| compound | symmetry | method | volume [Å³ per atom] |
|---|---|---|---|
| Mg$_{2}$STe$_{2}$Zn | Imm2 | PET-OMat-S (machine-learned potential) | 28.9 |
| Li2HgSiSe4 | I-42m | PBEsol | 23.5 |